DFT results

1. rhombohedral LaIr$_3$ (space group R-3m): r²SCAN volume 19 Å³/atom
2. Zr$_x$Ta$_{1-x}$C (x = 0.733) (space group Fm-3m), randomly substituted solid solution: r²SCAN volume 12 Å³/atom
3. (Bi$_x$Fe$_{1-x}$)$_2$S$_3$ (x = 0.875) (space group P1), randomly substituted solid solution: r²SCAN+rVV10 (remark: The cell didn't keep the structure that is given, since its atoms moved up to 1.2 Å from their sites, so its values are those of a distorted form) volume 26 Å³/atom
4. tetragonal MgZrN$_2$ (space group I4$_1$/amd): r²SCAN volume 11 Å³/atom